{"formula": "Rb2Ca2SbBi", "sg": "P4mm", "xc": "PBEsol", "G_VRH [GPa]": 9.48, "VRH Young's modulus [GPa]": 24.26, "single-crystal elastic constant C11 [GPa]": 37.11, "single-crystal elastic constant C12 [GPa]": 4.76, "single-crystal elastic constant C13 [GPa]": 13.07}